Calculated properties

Rb₂O [R3̄m], (101̄1)-oriented surface, 18.2 Å film by HSE06@PBE -> EA 1.34 eV